Task: estimate the r2SCAN, from the Fermi surface result for G-phase Ti6Co7Al16.
Answer: average unscreened plasma frequency 1.69 eV